Within TM, SrCa3Zr4O12 (P-42m) (remark: doubtful: the cell and its end members may not have kept one structure) is found to have an energy of mixing from SrZrO3 and CaZrO3 in the I4/mcm structure of 2.023 meV/atom.
SrCaZr2O6 (I-42m) was studied in MACE-MPA-0+D3(BJ) (machine-learned potential), where its energy of mixing from SrZrO3 and CaZrO3 in the I4/mcm structure equals -1.986 meV/atom.
Sr3CaZr4O12 (P-42m) was studied in vdW-DF-C09 (remark: doubtful: it includes the strain energy of another functional's geometry), where its energy of mixing from SrZrO3 and CaZrO3 in the I4/mcm structure equals 2.337 meV/atom.